DFT results

grain boundary diffusion of In along the Σ5 (210)[001] symmetric tilt grain boundary in fcc Ir / r²SCAN (remark: this method missed its lab check) / segregation energy referenced to the solute's lowest-energy site in bulk Ir (negative values favor segregation) -1.12 eV